{"formula": "MgZn4S3Te2", "sg": "R3m", "xc": "GGA-PBEsol", "remark": "doubtful: the gap is so narrow that the bands may be inverted", "hole conductivity effective mass (directional harmonic mean) [m_e]": 0.326}
{"formula": "BaBi2O4", "sg": "R-3m", "xc": "r2SCAN+D3(BJ)", "hole conductivity effective mass (directional harmonic mean) [m_e]": 1.250, "Hill shear modulus [GPa]": 6.34, "Hill-averaged Young's modulus [GPa]": 18.36, "stiffness matrix element C11 [GPa]": 109.4, "stiffness matrix element C12 [GPa]": 97.25}
{"formula": "MgAgScSe3", "sg": "Cm", "xc": "HSE06", "remark": "doubtful", "hole conductivity effective mass (directional harmonic mean) [m_e]": 1.286}
{"formula": "IrBiSe", "sg": "P213", "case": "+1.6% uniaxial strain along [111], other dimensions held", "xc": "GGA-PBEsol", "hole conductivity effective mass (directional harmonic mean) [m_e]": 0.339, "strain energy [meV per atom]": 3.484, "uniaxial stress (tension positive) [GPa]": 3.371}
{"formula": "K2CeAg2S4", "sg": "C2/m", "case": "[001] axis strained uniaxially by -3%", "xc": "GGA-PBEsol", "remark": "doubtful", "hole conductivity effective mass (directional harmonic mean) [m_e]": 1.025}
{"formula": "KTaO3", "sg": "Pm-3m", "xc": "BLYP", "remark": "doubtful", "hole conductivity effective mass (directional harmonic mean) [m_e]": 1.503}
{"formula": "LiAlTe2", "sg": "I-42d", "xc": "GLLB-SC", "hole conductivity effective mass (directional harmonic mean) [m_e]": 0.484}
{"formula": "Sn2Zn2SeTe3", "sg": "P3m1", "xc": "r2SCAN+rVV10", "hole conductivity effective mass (directional harmonic mean) [m_e]": 0.441}